Calculated properties

When cubic Pt3Ir (Pm-3m) is calculated with PBE (remark: doubtful: it includes the strain energy of another functional's geometry), the energy of mixing from Pt and Ir in the Fm-3m structure is 81.03 meV/atom.